{"formula": "orthorhombic Al2 Hf1 O6 Pb1", "sg": "No. 44", "case": "-2% biaxial strain in the (010) plane", "xc": "HSE06@PBE", "theoretical VBM–CBM gap [eV]": 4.5}
{"formula": "MnFeNi", "sg": "I4mm", "case": "+1.5% uniaxial strain along [001]", "xc": "PET-OMat-S (machine-learned potential)", "remark": "not the ground state", "average volume per atom [A^3/atom]": 11}
{"formula": "cubic As1 In1 Zn1", "sg": "No. 216", "xc": "PBE+D3(BJ)", "remark": "without LO-TO splitting", "highest Γ-point phonon frequency [1/cm]": 136}
{"formula": "PbSe", "case": "sheet", "xc": "DFT (r2SCAN)", "ionisation energy [eV]": 4.5}